| Formula | Symmetry | System | Method | Remark | Substitution energy E_sub [eV] |
|---|---|---|---|---|---|
| cubic double perovskite Sr2AlTaO6 | - | Pd_Ta defect, 1 in every 4 substituted | r²SCAN | doubtful | 11.40 |
| CaNi2Cu4 | No. 139 | Fe_Ni defect, 1 in every 8 substituted | SevenNet-0 (machine-learned potential) | - | 0.36 |